| Formula | System | Theory | Remark | Quadrupole coupling C_Q of ¹⁷O [MHz] |
|---|---|---|---|---|
| low-density amorphous structure of InGaZnO4 at 5.53 grams per cubic centimetre | O atom (bonded to 1 In, 1 Ga and 1 Zn; to 2 In, 1 Ga and 1 Zn without the defect; 1.54 Å from the defect) at an O vacancy holding one H (charge +1; as H on metal; the missing O was bonded to 1 In and 2 Zn; nearest metals Zn at 1.5 Å, Zn at 1.6 Å, In at 2.5 Å, Ga at 2.9 Å and Zn at 3.4 Å) | HSE06 on r2SCAN geometries | such values missed their lab check; a learned potential made the glass | 5.70 |